Computed values

Crystal	Space group	Case	Theory	Remark	Result
BaSr5S2Te2Se2	Pm	-	r²SCAN	-	isotropic aggregate VS 2.453 km/s; Debye temperature ΘD from the average sound velocity 252.2 K
Sc3HfTiN4	C2/m	-	r²SCAN	-	average distance d_avg from Hf to the 6 nearest atoms 2.221 Å; average distance d_avg from Ti to the 6 nearest atoms 2.200 Å
SnHgSe2	R3m	-	LDA	-	average volume per atom 28 Å³ per atom
Mo3VS6Se2	Pm	neutral selenium-on-sulfur antisite defect (Se_S) (site 2 of 6), 24-atom simulation cell, with respect to the elemental phases	rev-vdW-DF2	doubtful: it includes the strain energy of another functional's geometry	ΔEf 0.6 eV